- rhombohedral Cu₃AgPt (#160): PBEsol second-order elastic constant C33 276.8 GPa, second-order elastic constant C44 44.04 GPa, Poisson's ratio (Hill) 0.335, longitudinal sound speed in the polycrystalline material 4.640 km/s, polycrystalline shear wave velocity 2.309 km/s, Debye characteristic temperature from elastic data 325.4 K